| crystal | symmetry | theory | remark | alloy formation enthalpy from the I-42d parent compounds AgAlS2 and AgAlO2 [meV per atom] |
|---|---|---|---|---|
| Ag2Al2SO3 | C2 | HSE06 | doubtful: the cell and its end members may not have kept one structure | -6.689 |